r2SCAN ΔSCF on r2SCAN+rVV10 geometries predicts that an N atom (bonded to 2 H and C, and to Al of the surface) of intact adsorbed MeNH2 on bare NiAl(110) (coverage 1.08 per nm²) (remark: its lab check passed, but had no case like this) has a N 1s core-electron binding energy (CEBE) from EF on a scale anchored to one measured line of 400.34 eV.
transition-state theory on optB88-vdW//r2SCAN+rVV10 gives the reaction Mo(cht)(CO)3 → Mo(cht)(CO)2* + CO (Mo(cht)(CO)3 = tricarbonyl(cycloheptatriene)molybdenum) at a full inhibitor layer of (dimethylamino)trimethylsilane (bound by SiMe3(NMe2) + H* → SiC3H9* + C2H7N; 2.7 per nm²), less one molecule per cell, on a-Al₂O₃ slab with 7.2 surface OH per nm² (1.11 nm² surface unit cell, gas-phase pressure of 10 Pa) (remark: not checked against measurements; an unconfirmed saddle; one patch of a glass that a learned potential made; the slab has a lower form; with estimated vibrations) an Arrhenius parameter Ea for the rate constant from the adsorbed state at 250 °C of 1.62 eV, a log10 of the surface reaction rate constant relative to the adsorbed state, k in s⁻¹, T = 250 °C of -2.5, a base-10 logarithm of the reverse rate coefficient in s⁻¹ at 250 °C of 3.5 and a log10 of the reaction probability per surface collision at 250 °C of -11.3.